DFT results

Compound  Space group  System  Method  Calculated band gap [eV]  experiment
hexagonal Sc₃NSe₃  P-62m, #189  -  DFT (PBEsol)  0.00  -
rutile vanadium dioxide  -  (100) biaxial strain, ε∥ = +1.6%, ε⊥ = 0  DFT (PBEsol)  0.00  unstrained VO2 (phase not stated): band gap 0.67 eV (semiconducting state, below transition)